| Formula | System | Functional | Remark | Initial-state Bader charge of Ti (no core hole) [e] | Ti Bader charge (core-hole state, incl. hole charge) [e] |
|---|---|---|---|---|---|
| bare, unpassivated (101) surface of the anatase polymorph of TiO2 | surface Ti atom (bonded to 5 O, and to F of the adsorbate; 0.7 Å below the adsorbate-free surface's top heavy atom) beside intact adsorbed XeF2, coverage 0.86 per nm² | r²SCAN on r²SCAN+rVV10 geometries | at best metastable, as a reacted form is lower | 2.31 | 2.11 |